Simulation summary

* RbNa2Bi (space group Cmcm): vdW-DF-cx (remark: doubtful: it includes the strain energy of another functional's geometry) ΔE_f -0.36 eV/atom